First-principles data

| compound | symmetry | functional | remark | excess enthalpy over a mechanical mixture of P6/mmm EuAu$_5$ and P6/mmm EuAg$_5$ [meV atom⁻¹] |
|---|---|---|---|---|
| EuAg$_2$Au$_3$ | P6/mmm, No. 191 | r²SCAN | doubtful: it includes the strain energy of another functional's geometry | -17.82 |